Calculations on Nb2Sn (space group I4/mmm) with r2SCAN yield a highest phonon energy ħω_max of 30 meV.
Calculations on GaN3Ti4 (space group P63/mmc) with r2SCAN yield a highest phonon energy ħω_max of 77 meV.